Computed values

At the r²SCAN+rVV10 with HSE06 band edges level, Li$_3$NbO$_4$(110) [I$\bar{4}$3m] on top of KErS$_2$(10$\bar{1}$4) [R$\bar{3}$m], coincidence cell 2 (remark: 4f levels left out) shows a valence offset (film less substrate) of -2.48 eV and a conduction offset (film less substrate) of -0.200 eV.

According to r²SCAN+rVV10 with HSE06 band edges, CaGa$_4$O$_7$(100) [C2/c] on top of Ga$_2$O$_3$(100) [C2/m] has a valence offset (film less substrate) of 0.623 eV and a conduction offset (film less substrate) of 0.940 eV.

At the r²SCAN+rVV10 with HSE06 band edges level, R-3m LaSb5O12(10-14) on F-43m AlAs(110) shows a valence offset (film less substrate) of -2.65 eV and a conduction offset (film less substrate) of 0.0694 eV.

According to r²SCAN+rVV10 with HSE06 band edges, P-4m2 AlInAs2(100) [zincblende (110)] on Pmc21 ScAlN2(110) [wurtzite (10-10)], fit 4 has a valence offset (film less substrate) of 1.86 eV and a conduction offset (film less substrate) of -0.956 eV.

At the r²SCAN+rVV10 with HSE06 band edges level, P42/mnm MnF2(100) on P2/c InNbO4(010) shows a valence offset (film less substrate) of 1.65 eV and a conduction offset (film less substrate) of 1.60 eV.

At the r²SCAN+rVV10 with HSE06 band edges level, PdP$_2$O$_6$(210) [Pmna] on top of As$_2$Te$_3$(001) [C2/m] shows a valence offset (film less substrate) of -1.81 eV and a conduction offset (film less substrate) of 1.48 eV.

At the r²SCAN+rVV10 with HSE06 band edges level, Cu$_2$ZnGeTe$_4$(100) [I$\bar{4}$] on top of AuBr(001) [P4$_2$/ncm], coincidence cell 2 shows a valence offset (film less substrate) of 1.25 eV and a conduction offset (film less substrate) of -0.860 eV.

At the r²SCAN+rVV10 with HSE06 band edges level, ThOTe(001) [P4/nmm] on top of Ge(100) [Fd$\bar{3}$m], coincidence cell 4 shows a valence offset (film less substrate) of -0.675 eV and a conduction offset (film less substrate) of -0.804 eV.

According to r²SCAN+rVV10 with HSE06 band edges, KDyS$_2$(10$\bar{1}$4) [R$\bar{3}$m] on top of BaTiO$_3$(210) [P4mm] (remark: 4f levels left out) has a valence offset (film less substrate) of 0.925 eV and a conduction offset (film less substrate) of 0.802 eV.

At the r²SCAN+rVV10 with HSE06 band edges level, Sc$_2$O$_3$(110) [Ia$\bar{3}$] on top of AlInP$_2$(112) [P$\bar{4}$m2] [zincblende (110)] shows a valence offset (film less substrate) of -2.07 eV and a conduction offset (film less substrate) of 1.43 eV.

According to r²SCAN+rVV10 with HSE06 band edges, BP(100) [F$\bar{4}$3m] on top of Bi$_4$Si$_3$O$_{12}$(100) [I$\bar{4}$3d] has a valence offset (film less substrate) of 2.06 eV.

At the r²SCAN+rVV10 with HSE06 band edges level, ScPtSb(110) [F$\bar{4}$3m] on top of AgInO$_2$(01$\bar{1}$2) [R$\bar{3}$m], coincidence cell 2 shows a valence offset (film less substrate) of 1.81 eV and a conduction offset (film less substrate) of 0.971 eV.

According to r²SCAN+rVV10 with HSE06 band edges, HfO$_2$(001) [P4$_2$/nmc] on top of Ba$_2$ZnSb$_2$(010) [Ibam] has a valence offset (film less substrate) of -4.40 eV and a conduction offset (film less substrate) of 1.29 eV.

At the r²SCAN+rVV10 with HSE06 band edges level, PtP$_2$(100) [Pa$\bar{3}$] on top of InGaAs$_2$(100) [P$\bar{4}$m2] [zincblende (110)], coincidence cell 4 shows a valence offset (film less substrate) of -0.463 eV and a conduction offset (film less substrate) of 0.735 eV.

At the r²SCAN+rVV10 with HSE06 band edges level, MoO$_3$(100) [Pnma] on top of Mg$_2$Si(110) [Fm$\bar{3}$m], coincidence cell 2 shows a valence offset (film less substrate) of -2.84 eV and a conduction offset (film less substrate) of -0.170 eV.

According to r²SCAN+rVV10 with HSE06 band edges, K$_2$SnCl$_6$(100) [Fm$\bar{3}$m] on top of CaO$_2$(001) [I4/mmm], coincidence cell 2 has a valence offset (film less substrate) of -0.793 eV and a conduction offset (film less substrate) of -2.21 eV.

At the r²SCAN+rVV10 with HSE06 band edges level, Ca$_4$Al$_6$O$_{13}$(100) [I$\bar{4}$3m] on top of BaAgP(10$\bar{1}$0) [P6$_3$/mmc] shows a valence offset (film less substrate) of -4.39 eV and a conduction offset (film less substrate) of 0.474 eV.

According to r²SCAN+rVV10 with HSE06 band edges, Fm-3m KCl(100) on Pm-3m RbCaF3(100) has a valence offset (film less substrate) of 2.09 eV and a conduction offset (film less substrate) of -0.0340 eV.

At the r²SCAN+rVV10 with HSE06 band edges level, Cmcm InI(010) on Fd-3m Si(111), fit 3 shows a valence offset (film less substrate) of -0.254 eV and a conduction offset (film less substrate) of 0.0464 eV.

At the r²SCAN+rVV10 with HSE06 band edges level, CaSe(100) [Fm$\bar{3}$m] on top of KBr(100) [Fm$\bar{3}$m] shows a valence offset (film less substrate) of 1.85 eV and a conduction offset (film less substrate) of -0.818 eV.

At the r²SCAN+rVV10 with HSE06 band edges level, Cmcm MgTi2O5(001) on Pm-3m SrTiO3(100) shows a valence offset (film less substrate) of -0.437 eV and a conduction offset (film less substrate) of 0.678 eV.

According to r²SCAN+rVV10 with HSE06 band edges, R-3 ZnPdF6(01-12) on P42/mnm Bi2MgO6(101) has a valence offset (film less substrate) of -1.16 eV and a conduction offset (film less substrate) of 1.67 eV.

At the r²SCAN+rVV10 with HSE06 band edges level, KLuS$_2$(10$\bar{1}$4) [R$\bar{3}$m] on top of PbSe(111) [Fm$\bar{3}$m] shows a valence offset (film less substrate) of -1.34 eV and a conduction offset (film less substrate) of 1.63 eV.

At the r²SCAN+rVV10 with HSE06 band edges level, InSb(110) [F$\bar{4}$3m] on top of CdF$_2$(110) [Fm$\bar{3}$m] shows a valence offset (film less substrate) of 4.96 eV.